DFT results

## GaNaRb₂Sb₂ (Ibam)
r2SCAN+rVV10 results
elastic tensor component C11: 35.9 GPa
elastic tensor component C12: 14.1 GPa
elastic tensor component C13: 7.6 GPa
elastic tensor component C22: 33.3 GPa
elastic tensor component C23: 12.6 GPa
elastic tensor component C33: 46.2 GPa